DFT results

| Compound | Space group | Case | Theory | Remark | Classical hole-capture energy barrier from the crossing of the configuration-coordinate curves, initial charge -1 [eV] | Eb (Marcus), hole capture, q = -1 [eV] |
|---|---|---|---|---|---|---|
| beta-silicon nitride | P63/m, No. 176 | Al_Si, net spin 1 μB at charge 0 and 0 μB at charge -1 | HSE06 | from an extrapolated curve; such barriers missed their lab check, and real ones can be far lower | 0.01 | 0.01 |